At the HSE06 on r2SCAN+rVV10 geometries level, Al<sub>0.75</sub>Sc<sub>0.25</sub>N with 4.17% cation-site Lu doping in the layered-hexagonal (h-BN-type) phase, layers held planar (stress-free, one quasi-random Al34Sc12Lu2N48 cell) (remark: this method missed its lab check) shows a computed band-gap energy (counting any defect levels) of 2.95 eV.

At the HSE06 hybrid DFT level, polar orthorhombic Hf<sub>0.5</sub>Zr<sub>0.5</sub>O<sub>2</sub> whose cation sites are 6.25% Y and 6.25% Ga, with 3.12% of the O sites vacant to compensate (stress-free, one quasi-random Hf14Zr14Y2Ga2O62 cell) (remark: not checked against measurements) shows a computed band-gap energy (counting any defect levels) of 5.21 eV.

According to r2SCAN+rVV10, Al-doped monoclinic HfO<sub>2</sub> (P21/c) with Al on 6.25% of cation sites and charge-compensating vacancies on 1.56% of O sites (clamped to the polar phase's (111) plane at -2% biaxial strain, in its own lowest orientation, one quasi-random Hf30Al2O63 cell) (remark: not checked against measurements; the monoclinic phase is strongly distorted) has a computed band-gap energy (counting any defect levels) of 4.45 eV.

According to DD-PBE0 on r2SCAN+rVV10 geometries, a (111)-oriented rock-salt MgO/BeO superlattice (5 and 1 cation planes in turn, stress-free, space group C2/m) (remark: not checked against measurements) has a computed band-gap energy of 8.23 eV.

According to r2SCAN+rVV10, rock salt GaN with Zn on 8.33% of the cation sites and Ta on 4.17% of the cation sites (stress-free, one quasi-random Ga42Zn4Ta2N48 cell) (remark: the same calculation in HSE06 missed its lab check) has a computed band-gap energy (counting any defect levels) of 1.17 eV.

According to HSE06 on r2SCAN+rVV10 geometries, Si-substituted Hf<sub>0.5</sub>Zr<sub>0.5</sub>O<sub>2</sub> (monoclinic, P21/c) with a Si cation fraction of 6.25% (clamped to the polar phase's (111) plane at +1% biaxial strain, in its own lowest orientation, one quasi-random Hf15Zr15Si2O64 cell) (remark: not checked against measurements; the monoclinic phase is strongly distorted) has a computed band-gap energy (counting any defect levels) of 5.67 eV.

At the DFT (PBEsol) level, wurtzite GaN with Be on 8.33% of the cation sites and Zr on 8.33% of the cation sites (stress-free, one quasi-random Ga40Be4Zr4N48 cell) (remark: the same calculation in HSE06 missed its lab check) shows a computed band-gap energy (counting any defect levels) of 1.95 eV.

At the DFT (PBEsol) level, wurtzite-type AlN doped with titanium on 4.17% of the cation sites and carbon on 4.17% of the anion sites (stress-free, one quasi-random Al46Ti2C2N46 cell) (remark: the same calculation in HSE06 missed its lab check) shows a computed band-gap energy (counting any defect levels) of 3.36 eV.

At the r2SCAN meta-GGA level, cubic rocksalt (B1) AlN with 25% lutetium substitution on the cation sublattice (stress-free, one quasi-random Al36Lu12N48 cell) (remark: the same calculation in HSE06 missed its lab check) shows a computed band-gap energy (counting any defect levels) of 2.27 eV.

At the optB88-vdW//rev-vdW-DF2 level, MoOF4 (P21/c) (remark: has imaginary modes; on a k-mesh that can miss the band edges) shows a computed band-gap energy of 3.81 eV.

According to DFT (PBEsol), polar orthorhombic (Pca21) HfO2 with Ti on 6.25% of the cation sites ((111) film at +2% biaxial strain, one quasi-random Hf30Ti2O64 cell) (remark: not checked against measurements) has a computed band-gap energy (counting any defect levels) of 2.99 eV.

According to DFT-LDA, anatase-phase TiO<sub>2</sub> with 2 Ti replaced by Y and 2 O replaced by Cl in a cell of 8 formula units (lowest arrangement found, stress-free, space group P-1) (remark: not checked against measurements; functionals give different forms of the anatase cell) has a computed band-gap energy of 2.53 eV.

At the r2SCAN meta-GGA level, antipolar orthorhombic (Pbca) ZrO2 with Y on 12.5% of the cation sites and compensating vacancies on 3.12% of the O sites, with the dopants filling adjacent cation planes in turn, normal to the polar phase's c axis (stress-free, Zr28Y4O62 cell) (remark: not checked against measurements) shows a computed band-gap energy (counting any defect levels) of 4.11 eV.

According to r2SCAN meta-GGA, Mg/Hf co-doped rocksalt GaN with 4.17% Mg and 4.17% Hf on the cation sites (stress-free, one quasi-random Ga44Mg2Hf2N48 cell) (remark: the same calculation in HSE06 missed its lab check) has a computed band-gap energy (counting any defect levels) of 1.23 eV.

At the DD-PBE0 on r2SCAN+rVV10 geometries level, rutile-phase TiO<sub>2</sub> with 2 substitutional Te on the Ti sublattice per 8-formula-unit supercell (one quasi-random cell, stress-free, space group Cm) (remark: not checked against measurements) shows a computed band-gap energy of 2.32 eV.

According to HSE06 on r2SCAN+rVV10 geometries, rutile-phase TiO<sub>2</sub> with 1 substitutional Si on the Ti sublattice per 8-formula-unit supercell ((110) film clamped to the lattice of IrO2, space group Cm) (remark: not checked against measurements; for one orientation of the dopants) has a computed band-gap energy of 3.67 eV.

At the DFT-LDA level, an untwisted (0°) bilayer of HfSe<sub>2</sub> atop ZrSe<sub>2</sub> with the stacking sequence AbC AbC (sites lettered from the bottom, anions in capitals, strained to a common lattice) (remark: not checked against measurements; rough, as the gap is nearly or fully closed) shows a computed band-gap energy of 0.14 eV.

According to DD-PBE0 on r2SCAN+rVV10 geometries, SrTiO<sub>3</sub> (perovskite, 4 f.u. cell, 1 Sc in place of Ti, 1 F in place of O) (lowest arrangement found, stress-free, space group P1) (remark: not checked against measurements) has a computed band-gap energy of 3.66 eV.

At the r2SCAN+rVV10 level, w-InN with a 180° domain wall on (31-40) (an IDB* with a kink every 3½ cells, whose step moves those kinks, at -4% biaxial strain across the polar axis) (remark: not checked against measurements; one structure has almost no gap; small changes of the gap are unreliable) shows a computed band-gap energy (of a single domain, on the supercell's k-mesh) of 0.00 eV, a computed band-gap energy (with the walls, on the supercell's k-mesh) of 0.01 eV, a ΔE<sub>v</sub> (relative to single domain) of 0.01 eV and a conduction band minimum relative to that of a single domain of 0.01 eV.

At the HSE06 hybrid DFT level, cation–anion co-doped tetragonal ZrO<sub>2</sub> (P42/nmc) with Gd on 12.5% of cation sites and F on 6.25% of anion sites (stress-free, one quasi-random Zr28Gd4O60F4 cell) (remark: not checked against measurements; the tetragonal cell is distorted, and is tetragonal only on average; 4f levels left out) shows a computed band-gap energy (counting any defect levels) of 5.72 eV.

At the r2SCAN meta-GGA level, wz-ZnO ((0001) film at +2% biaxial strain) (remark: the same calculation in HSE06 missed its lab check) shows a computed band-gap energy of 1.27 eV.

According to DFT-LDA, rock salt Zn0.67Mg0.33O with Sr on 8.33% of the cation sites (stress-free, one quasi-random Zn28Mg16Sr4O48 cell) (remark: the same calculation in HSE06 missed its lab check) has a computed band-gap energy (counting any defect levels) of 1.89 eV.

According to DFT-LDA, Al<sub>0.67</sub>Sc<sub>0.33</sub>N with 8.33% cation-site B doping in the layered-hexagonal (h-BN-type) phase, layers held planar (clamped to the wurtzite phase's (0001) plane at 0% biaxial strain, one quasi-random Al28Sc16B4N48 cell) (remark: the same calculation in HSE06 missed its lab check) has a computed band-gap energy (counting any defect levels) of 1.33 eV.

At the HSE06 hybrid DFT level, cation–anion co-doped tetragonal ZrO<sub>2</sub> (P42/nmc) with Nb on 6.25% of cation sites and N on 3.12% of anion sites (stress-free, one quasi-random Zr30Nb2O62N2 cell) (remark: not checked against measurements) shows a computed band-gap energy (counting any defect levels) of 4.88 eV.

According to DD-PBE0 on r2SCAN+rVV10 geometries, Ruddlesden-Popper Sr2TiO4 ((001) film at -0.5% biaxial strain, space group I4/mmm) (remark: not checked against measurements) has a computed band-gap energy of 3.85 eV.

According to DD-PBE0 on r2SCAN+rVV10 geometries, rutile TiO<sub>2</sub> with 2 Ti replaced by La and 2 O by F in a supercell of 8 formula units (lowest arrangement found, stress-free, space group P1) (remark: not checked against measurements; the rutile cell is partly reconstructed) has a computed band-gap energy of 4.56 eV.

According to HSE06 on r2SCAN+rVV10 geometries, Si-substituted ZrO<sub>2</sub> (monoclinic, P21/c) with a Si cation fraction of 6.25% (clamped to the polar phase's (111) plane at -1% biaxial strain, in its own lowest orientation, one quasi-random Zr30Si2O64 cell) (remark: not checked against measurements; the monoclinic phase is strongly distorted) has a computed band-gap energy (counting any defect levels) of 5.74 eV.

At the HSE06 on r2SCAN+rVV10 geometries level, polar orthorhombic (Pca21) ZrO2 with Sc on 6.25% of the cation sites and compensating vacancies on 1.56% of the O sites ((001) film at +2% biaxial strain, one quasi-random Zr30Sc2O63 cell, uniform polarization reversal with the polar and spacer layers swapping roles) shows a computed band-gap energy (at the transition state) of 5.07 eV.

According to HSE06 on r2SCAN+rVV10 geometries, Ce-doped antipolar orthorhombic Pbca ZrO<sub>2</sub> with 6.25% of the cation sites occupied by Ce (clamped to the polar phase's (001) plane at 0% biaxial strain, in its own lowest orientation, one quasi-random Zr30Ce2O64 cell) (remark: not checked against measurements) has a computed band-gap energy (counting any defect levels) of 4.14 eV.

According to DFT (PBEsol), w-Al<sub>0.75</sub>Sc<sub>0.25</sub>N:B with B at 8.33% of cation sites ((0001) film at -1% biaxial strain, one quasi-random Al32Sc12B4N48 cell) (remark: the same calculation in HSE06 missed its lab check) has a computed band-gap energy (counting any defect levels) of 2.29 eV.

At the DFT-LDA level, t-phase ZrO<sub>2</sub> (space group P42/nmc) with 6.25 cation% In and 6.25 cation% Ta (stress-free, one quasi-random Zr28In2Ta2O64 cell) (remark: not checked against measurements) shows a computed band-gap energy (counting any defect levels) of 3.79 eV.

At the HSE06 on r2SCAN+rVV10 geometries level, w-Al<sub>0.83</sub>Sc<sub>0.17</sub>N:In with In at 8.33% of cation sites (stress-free, one quasi-random Al36Sc8In4N48 cell, lowest unconstrained path found for polarization reversal in 48 formula units) shows a computed band-gap energy (at the transition state) of 3.98 eV.